DFT results

FeNbTi2V2 (space group C2/m, monoclinic), (100) plane strained biaxially by -3%; hybrid DFT (HSE06); average volume per atom 14 Å³/atom
Cu7Pd (space group Fm-3m, cubic); DFT (PBEsol); lowest optical phonon frequency at Γ (imaginary shown as negative) 106.3 1/cm
LaY (space group P-6m2, hexagonal); PET-OMat-S (machine-learned potential); average volume per atom 35 Å³/atom
Ti6Mn4FeRu (space group I4/mmm); PET-OMat-S (machine-learned potential); transverse acoustic velocity v_T in polycrystalline form 3.123 km s⁻¹; elastic Debye temperature θ_D 437.9 K
NiO6Zn5 (space group C2/m, monoclinic); hybrid DFT (HSE06) (remark: without LO-TO splitting); highest Γ-point phonon frequency 542 1/cm
Ag3CoLa2Si4 (space group C222, orthorhombic); DFT (r2SCAN) (remark: not the ground state); average volume per atom 19 Å³/atom
Y3Hg2Ga (space group P4/mmm); DFT (r2SCAN); lowest optical phonon frequency at Γ (imaginary shown as negative) 48.40 1/cm
Al3GaP2Sb2 (space group P-4m2, tetragonal); DFT (r2SCAN); average volume per atom 25 Å³/atom
AgAuIn4 (space group P2/m, monoclinic), with the lattice vectors of AuAgSn4; DFT (r2SCAN); lowest optical phonon frequency at Γ (imaginary shown as negative) 45.05 1/cm
GaAl2B2N5 (space group Cm), +3.6% shear strain between [001] and [010]; DFT (r2SCAN); strain energy per atom 5.899 meV/atom; shear stress σ_s 6.031 GPa
YNbO4 (yttrium niobate) (space group P21/c, monoclinic); DFT (PBEsol); E_f -3.1 eV per atom
Al5Cu3 (space group Pmm2, orthorhombic); DFT (LDA); calculated bandgap 0.0 eV